First-principles data

gas-phase electron-impact dissociative ionization e + ReO$_{3}$(NH$_{2}$) → ReO$_{2}$(NH$_{2}$)⁺ + O + 2e
functional: PBE0-D3(BJ)//ωB97X-D3(BJ)
remark: not checked against measurements
minimum energy thermochemically required for the reaction at 0 K: 14.72 eV